DFT results

formula; system; method; remark; relative energy with respect to the wurtzite phase [meV per formula unit]
zinc blende AlN with Be on 16.7% of the cation sites and Hf on 16.7% of the cation sites; stress-free, one quasi-random Al32Be8Hf8N48 cell; r2SCAN+rVV10; "not checked against measurements; sensitive to the k-mesh or electronic state"; 59.7
sphalerite-type Ga0.75Sc0.25N with La occupying 8.33% of the cation sublattice; fully relaxed Ga32Sc12La4N48 supercell, one special quasi-random structure; HSE06 on r2SCAN+rVV10 geometries; not checked against measurements; 64.9